CaLa2Ir in R-3m by MS-PBEl → volume 38.4 Å³ per atom
orthorhombic Al3Cu6MoTa2 in Cmmm by HSE06 hybrid DFT → calculated band gap 0.00 eV
tetragonal Zn4Si in I-42m by HSE06 hybrid DFT (remark: without LO-TO splitting) → highest zone-center phonon 313 cm⁻¹
tetragonal SnNiPd in P4_2/mmc, in the CuNiSn lattice by AM05 → magnetic moment 0.00 μB per atom
orthorhombic Sn2Si2CGe3 in Amm2 by DFT (PBEsol) → bulk modulus 74 GPa
Au in R-3m by r2SCAN meta-GGA → density 18.59 g/cm³, mean distance to the nearest neighbour 2.892 Å, lattice constant a 2.892 Å, lattice constant c 21.86 Å, shortest distance from Au to another atom 2.892 Å; vs experimental value: Au (Fm-3m): density = 19.3 g/cm³ (pure)
PtCu5 in P2/m by r2SCAN meta-GGA → density of states within about 0.4 eV of the Fermi level 0.305 states/eV per atom
In2BAs2Sb in Imm2 by PET-OMat-S+D3(BJ) (machine-learned potential) → formation energy 0.07 eV per atom
monoclinic CdCa2IBr5 in Cm, uniaxial strain ∥ [010]: +2.4% by HSE06+D3(BJ) → calculated band gap 3.74 eV
Sc2Ag2C in R-3m by DFT (PBEsol) → formation energy -0.32 eV per atom
BFCl2 in Cmcm, at 6 GPa by optB88-vdW → lowest optical phonon at the zone centre (negative if imaginary) 82.04 cm⁻¹
cubic GaCsH4 in F-43m by GAM → static dielectric constant 5.5
monoclinic lithium azide in C2/m by r2SCAN+D3(BJ) → volume 10.5 Å³ per atom
rhombohedral AuNi4 in R-3m, at a pressure of 8 GPa by DFT (PBEsol) → volume 11.6 Å³ per atom
monoclinic Ti3ZrSi4 in Cm, uniaxial strain ∥ [100]: +2% by SG4 → volume 15.4 Å³ per atom
trigonal Mo2Ge in P-3m1 by MS2 → density of states within about 0.2 eV of the Fermi level 0.738 states/eV per atom, mean Fermi velocity 5.618 10⁵ m/s